Simulation summary

Calculations on Ga3Ho (space group P63/mmc) with r2SCAN yield an imaginary part of the interband dielectric function at 0.5 eV of 61, an imaginary part of the interband dielectric function at 0.75 eV of 61, an imaginary part of the interband dielectric function at 1 eV of 61, an imaginary part of the interband dielectric function at 1.25 eV of 60, an imaginary part of the interband dielectric function at 1.5 eV of 52 and an imaginary part of the interband dielectric function at 2 eV of 36.